Calculated properties

Task: estimate the transition-state theory on r²SCAN+rVV10 result for RuO4 adsorbed on a full inhibitor layer of butyl(dimethylamino)dimethylsilane (bound by SiMe2(nBu)(NMe2) + H* → SiC6H15* + C2H7N; 0.7 per nm²) on model SiOCH: methylated a-SiO₂, 2.8 Si-CH₃ nm⁻², 1.4 OH nm⁻² (supercell area of 1.45 nm²) (remark: not checked against measurements; one patch of a glass that a learned potential made; the slab may have a lower form; with estimated vibrations).
Answer: activation energy for molecular desorption from the Arrhenius equation at 250 °C 0.40 eV, log10 of the frequency factor for molecular desorption in s⁻¹ at 250 °C 15.4, log10(k_des/s⁻¹) for molecular desorption at 150 °C 10.6, log10(k_des/s⁻¹) for molecular desorption at 250 °C 11.5 and log10(k_des/s⁻¹) for molecular desorption at 350 °C 12.1

Q: What does rev-vdW-DF2 give for CH₂NH* dissociation to CHNH* + H* over ε-TaN(101̄1) with N termination?
A: The r(C···H) of the scissile bond in the transition structure is 1.72 Å, the magnitude of the imaginary frequency at the transition state in the rigid-slab approximation is 738 cm⁻¹, the Q_ads^TS (Bader, net) is -1.18 e and the E_ZPE(TS) − E_ZPE(IS) is -0.12 eV.

Q: What does optB88-vdW//r²SCAN+rVV10 give for RuO4 adsorbed on a full inhibitor layer of pyridine (bound by pyridine → C5H4N* + ½ H2; 4.7 per nm²) on bare (111) face of copper (supercell area of 1.48 nm²) (remark: not checked against measurements; the inhibitors move aside, over an unknown barrier)?
A: The molecular ΔE_ads (negative for binding) is -1.85 eV.

Q: What does PBEsol on rescaled r²SCAN geometries give for a free-standing 0.77 nm diameter [001] nanowire of MoSi₂ in I4/mmm, #139 (Mo₉Si₁₈ per period, 27 atoms in total)?
A: The N(EF) is 0.505 states/(eV atom).

Q: What does PBE0-D3(BJ)//ωB97X-D3(BJ) give for gaseous RuFCl2 (name: dichlorofluororuthenium)?
A: The electronic spin-state splitting E_doublet − E_quartet is 0.50 eV.

Task: estimate the HSE06 hybrid DFT result for an O atom (bonded to 1 Si at 1.53 Å; 0.0 Å from the defect's centre; 5.5 Å into the amorphous SiO2 from the interface) at an O dangling bond (backed by one Si) (charge -1; 5.5 Å into the amorphous SiO2 from the interface) in a stack of SiO₂ on (001) silicon (model 3) (remark: one small model of the interface).
Answer: ground-state IAO charge of O -1.06 e

Task: estimate the HSE06 (relaxed in HSE06) + transition-state theory with r²SCAN prefactors result for vacant O site in amorphous In–Ga–Zn oxide (In:Ga:Zn = 3:1:2) (S3 (168-atom structural model)) (remark: a learned potential made the glass; not checked against measurements; corrected for the glass's own relaxation).
Answer: trap-limited defect diffusivity at 100 °C as log10(D in cm²/s), EF at the CBM, trapping in charge state 0 -20.5, trap-limited defect diffusivity at 200 °C as log10(D in cm²/s), EF at the CBM, trapping in charge state 0 -16.4 and trap-limited defect diffusivity at 400 °C as log10(D in cm²/s), EF at the CBM, trapping in charge state 0 -11.9

Q: What does HSE06 hybrid DFT give for a Si-on-C antisite defect next to a C vacancy in 4H-SiC (4H polytype, charge -1, spin 1/2, on the quasi-cubic site of C and the quasi-cubic site of C, about C1 symmetry, nucleus: Si with 4 C at 1.89 to 1.90 Å, 6.07 Å from the atom with the most spin) (remark: the isotropic part lacks core polarization)?
A: The smallest-magnitude principal value of the ²⁹Si hyperfine tensor is -20.2 MHz, the median-magnitude eigenvalue of A(²⁹Si) is -20.3 MHz and the largest-magnitude principal component of A(²⁹Si) is -29.1 MHz.

Task: estimate the HSE06 hybrid DFT result for oxygen vacancy with incorporated fluorine near the interface between amorphous Al₂O₃ and the amorphous InGaZnO₄ beneath it (at a depth of 6.6 Å in amorphous InGaZnO₄ from interface 2) (remark: one site in one model; includes a wider rearrangement of the stack; not checked against measurements).
Answer: binding energy (positive if bound) relative to interstitial F 6.3 Å into the amorphous InGaZnO₄, Fermi level at the CBM of amorphous InGaZnO₄ 1.22 eV

Q: What does G₀W₀@r²SCAN + r²SCAN relaxation energies give for W incorporated on the Sc sublattice in cubic Sc₂O₃ in Ia3̄, #206 (8a site, CN = 6 (O), d_avg = 2.12 Å) (remark: spin-orbit coupling matters here, and is left out; less sure for a partly filled d or f shell; the host's gap may be too narrow; not converged with the cell's size; not checked against measurements)?
A: The (3+/2+) thermodynamic transition level above the valence band edge is 2.75 eV.

Task: estimate the r2SCAN meta-GGA result for Ta incorporated on the Si sublattice in TiSi₂ in Fddd, #70 (a < b < c axis setting) (remark: not checked against measurements).
Answer: formation energy relative to the most stable Ta site in the extreme Ti-rich limit, where a native defect has zero formation energy 0.59 eV, formation energy relative to the most stable Ta site in the extreme Si-rich limit, where a native defect has zero formation energy 6.07 eV and relative formation energy of Ta (most stable site = 0) at chemical potentials midway between the two limits 3.33 eV

Task: estimate the r2SCAN meta-GGA result for Si incorporated on the Hf sublattice in baddeleyite-type HfO₂ (charge 0, C1 symmetry, local vibrational mode: the 2nd highest of 2, mainly a stretch of O-Si) (remark: its lab check passed, but had no case like this; may lie within the host's longitudinal optical band).
Answer: harmonic frequency ω 857 cm⁻¹, harmonic LVM frequency ω with ³⁰Si instead of ²⁸Si as the defect Si atom 850 cm⁻¹ and ω_harm (¹⁶O→¹⁸O, one O at 1.66 Å from defect Si) 830 cm⁻¹

Q: What does rev-vdW-DF2//r²SCAN+rVV10 give for the etch step (*N)2(*NH)Si(OCH3) + HF(g) + H2O(g) → (*N)2(*NH)SiF + CH3OH(g) + H2O(g) (HF replacing OCH3, with H2O as the proton's relay) on β-Si₃N₄(0001) surface with 6.0 NH₂ groups and 6.0 NH groups per nm² (in-plane cell area of 1.50 nm²) (remark: r2SCAN+rVV10 missed its lab check on barriers; a lower path may exist)?
A: The activation energy from the adsorbed state is 1.66 eV, the transition-state energy relative to the separated reactants is 0.40 eV and the ΔE‡_rev (adsorbed products → TS) is 1.70 eV.

Task: estimate the HSE06 ΔSCF on r²SCAN geometries result for an O atom (neighbours Zn at 2.05 Å (which has 4 O), In at 2.16 Å (5 O), In at 2.32 Å (5 O), In at 2.32 Å (5 O)) in amorphous indium gallium zinc oxide with an atomic ratio of In:Ga:Zn = 2:1:2 (sample 1, generated by quenching, no defect introduced) (remark: not checked against measurements; a learned potential made the glass).
Answer: O 1s core-level binding energy shift relative to the O average in the defect-free film -0.56 eV

Q: What does a collision-limit estimate on ωB97M-V//PBE0-D3(BJ) give for the gas-phase reaction Ga(iPr)Cl2 → GaCl2 + iPr (remark: not checked against measurements)?
A: The log10 of an upper bound on the high-pressure rate constant in s⁻¹ at 200 °C is -11.3, the log10 of an upper bound on the high-pressure rate constant in s⁻¹ at 300 °C is -5.9 and the log10 of an upper bound on the high-pressure rate constant in s⁻¹ at 400 °C is -2.2.

Task: estimate the r2SCAN meta-GGA result for an In atom (with a share of the trapped electrons; neighbours O at 2.11, 2.15 and 2.20 Å; nearest metal In at 2.80 Å; 2.22 Å from the defect) at an O vacancy holding one H (charge -1; as H on metal; the missing O was bonded to 2 In and 2 Ga; nearest metals Ga at 2.0 Å, In at 2.1 Å, In at 2.2 Å, Ga at 2.2 Å and In at 3.5 Å) in amorphous indium gallium zinc oxide with an atomic ratio of In:Ga:Zn = 3:2:1 (remark: such values missed their lab check, which had only other elements; a learned potential made the glass; metals trap two of the electrons, and in HSE06 such forms are almost never as stable as charge +1).
Answer: ¹¹⁵In quadrupolar coupling constant C_Q -378 MHz and asymmetry ηQ of the quadrupole coupling tensor 0.07

Task: estimate the scalar-relativistic ωB97M-V result for an isolated neutral Kr–Rh atom pair (lowest-energy state found, zero impact parameter, as a function of c.m. collision energy) (remark: not checked against measurements).
Answer: closest-approach distance at 1 eV 2.055 Å, closest-approach distance at 3 eV 1.891 Å, closest-approach distance at 10 eV 1.659 Å, closest-approach distance at 30 eV 1.411 Å, closest-approach distance at 100 eV 1.137 Å and closest-approach distance at 300 eV 0.902 Å

Q: What does transition-state theory with Eckart tunneling on PBE0-D3(BJ)//ωB97X-D3(BJ) give for the oxidative addition (OA) reaction between gaseous Ru(dmbd)(CO)₂ and HCl that produces gaseous RuH(dmbd)Cl(CO)₂ (dmbd: 2,3-dimethylbutadiene) (remark: the same calculation in ωB97M-V missed its lab check on rates; part of the path wasn't followed, so the barrier may be higher; one step's saddle wasn't found in DFT; overstated, as the saddle lies below the reactants; may be far slower at low pressure)?
A: The decadic logarithm of the reaction rate constant in cm³ per molecule per second at 100 °C in the high-pressure limit is -10.1, the decadic logarithm of the reaction rate constant in cm³ per molecule per second at 200 °C in the high-pressure limit is -10.8, the decadic logarithm of the reaction rate constant in cm³ per molecule per second at 300 °C in the high-pressure limit is -11.2 and the decadic logarithm of the reaction rate constant in cm³ per molecule per second at 400 °C in the high-pressure limit is -11.5.

Q: What does HISS give for magnesium on the gallium site with added hydrogen near the interface of a-HfO₂ on a-InGa₃Zn₂O₈ (at a depth of 2.9 Å in amorphous InGa₃Zn₂O₈ from interface 1) (remark: one site in one model; the same calculation in HSE06 missed its lab check)?
A: The thermodynamic charge-state transition energy (+2/0) measured from the valence band top of amorphous InGa₃Zn₂O₈ is 1.74 eV.

Q: What does ωB97M-V//ωB97X-D3(BJ) give for the gas-phase conversion of NbI₅ to Nb(CH₃O)I₄ via protonolysis by CH₃OH with release of HI (remark: this method missed its lab check on transition metals' reaction enthalpies)?
A: The molar reaction enthalpy ΔrH at T = 298 K is -61.3 kJ mol⁻¹, the ΔGr at 1 bar and 100 °C is -58.0 kJ mol⁻¹, the ΔGr at 1 bar and 200 °C is -57.2 kJ mol⁻¹, the ΔGr at 1 bar and 300 °C is -56.5 kJ mol⁻¹ and the ΔGr at 1 bar and 400 °C is -56.0 kJ mol⁻¹.

Task: estimate the optB88-vdW//r²SCAN+rVV10 result for the reaction Ta(NMe2)5 → Ta(NMe2)4* + NMe2* (Ta(NMe2)5 = pentakis(dimethylamido)tantalum) at a full inhibitor layer of aniline (bound by aniline → C6H6N* + ½ H2; 1.9 per nm²), less one molecule per cell, on bare (0001) face of ruthenium (supercell area of 1.57 nm²) (remark: not checked against measurements; an unconfirmed saddle).
Answer: transition-state energy relative to the separated reactants -0.24 eV, activation barrier from the adsorbed state 1.13 eV and ΔE‡ shift of the TS level by the inhibitor (inhibited − uninhibited, best site on each) 1.31 eV

Task: estimate the rev-vdW-DF2 result for Al(C₂H₅)₂(acac) on Al/Rh-terminated RhAl(110) (acac: acetylacetonate).
Answer: adsorption zero-point energy difference, adsorbed minus free state -0.04 eV, net charge of the adsorbed species by Bader analysis -1.19 e, Δφ on adsorption at 1.77 nm² per adsorbate -0.46 eV and highest harmonic wavenumber of the adsorbate 3033 cm⁻¹

Task: estimate the scalar-relativistic PBE0 result for an isolated neutral Cd–Sb atom pair (pair energy minus the sum of the isolated-atom energies, lowest state found) (remark: not checked against measurements).
Answer: V(r = 0.35 Å) 9152.6 eV, V(r = 0.4 Å) 6352.5 eV, V(r = 0.45 Å) 4613.8 eV, V(r = 0.5 Å) 3437.5 eV, V(r = 0.6 Å) 1955.4 eV and V(r = 0.7 Å) 1131.5 eV

Q: What does r²SCAN on HSE06 geometries give for W on Ga's site in beta-Ga2O3 in C2/m (charge +2, spin 1/2, on the Ga site with 6 O at a mean 2.00 Å, about Cs symmetry, nucleus: Ga with 4 O at 1.81 to 1.93 Å, 3.4 Å from the atom with the most spin)?
A: The nuclear quadrupole coupling constant (NQCC) of gallium-69 is 31.8 MHz and the ∫(ρ↑ − ρ↓) dV over the atom's Voronoi cell is 0.001 electrons.

Task: estimate the transition-state theory on rev-vdW-DF2//r²SCAN+rVV10 result for ethanethiol adsorbed on a-Al₂O₃ with a surface OH coverage of 7.2 per nm² (surface cell area 1.11 nm², p = 10 Pa) (remark: not checked against measurements; one patch of a glass that a learned potential made; the slab has a lower form).
Answer: log10(equilibrium coverage) of the molecularly adsorbed species at 250 °C, as a fraction of sites and with reactions neglected -6.4

Q: What does r²SCAN+rVV10 on rescaled rev-vdW-DF2 geometries give for Ti in place of one Ir atom in the top plane of the stepped Ir(211) surface (remark: the same calculation in rev-vdW-DF2 missed its lab check on pure metals)?
A: The ΔE_sub (Ti from Ti(s), Ir to Ir(s)) is -2.68 eV and the ΔE_seg (this site minus the equivalent site at 4.6 Å depth) is 0.03 eV.

Task: estimate the r²SCAN ΔSCF result for Pb on Zr's site in monoclinic ZrO2 in P21/c (charge -2, atom: Pb with 7 O at 2.26 to 2.56 Å, part of the defect) (remark: such values missed their lab check, which had only other elements; the frozen core may make Pb's shifts too large).
Answer: Pb 4f core-level binding energy shift relative to substitutional Pb on the Zr site in charge state 0 -1.59 eV, initial-state contribution to the Pb 4f core-level shift relative to substitutional Pb on the Zr site in charge state 0 -1.83 eV and final-state contribution to the Pb 4f core-level shift relative to Pb on the Zr site in charge state 0 0.24 eV

Q: What does PBEsol + Boltzmann transport give for RhZn in Pm-3m (remark: the same calculation in r2SCAN missed its lab check)?
A: The phonon-limited electrical resistivity at 295 K is 5.03 micro-ohm cm, the phonon-limited electrical resistivity at 373 K is 6.44 micro-ohm cm and the phonon-limited electrical resistivity at 673 K is 11.6 micro-ohm cm.

Task: estimate the r²SCAN with HSE06 band edges result for C incorporated on the Mg sublattice in MgAl₂O₄ spinel.
Answer: no-phonon line energy for hole trapping by the defect in charge state 0 4.47 eV, lattice relaxation energy for hole capture by the 0 charge state 2.44 eV, average vibrational quantum for hole capture by a center of charge 0 80 meV, lower-bound Huang-Rhys factor for capture of a hole by the defect with charge 0 30.6, classical activation energy for non-radiative capture of a hole by the defect with charge 0 0.42 eV and free-to-bound emission linewidth at 300 K (hole capture in charge state 0) 1.09 eV

Q: What does ωB97M-V//ωB97X-D3(BJ) give for the gas-phase reaction PbOCl₂⁻ → PbOCl⁻ + Cl (remark: not checked against measurements)?
A: The energy of dissociation at 0 K is 2.67 eV.

Task: estimate the CCSD(T)//ωB97X-D3(BJ) result for the vapor-phase elimination of atomic Cl from MgCl(SH) to give Mg(SH) (remark: not checked against measurements).
Answer: bond dissociation energy at 0 K 4.78 eV

Q: What does rev-vdW-DF2//r²SCAN+rVV10 give for octafluorocyclobutane adsorbed on a free monolayer of MoS2 (molecular adsorption, coverage 0.72 nm⁻²) (remark: not checked against measurements)?
A: The adsorption energy E_ads (negative = exothermic) is -0.27 eV.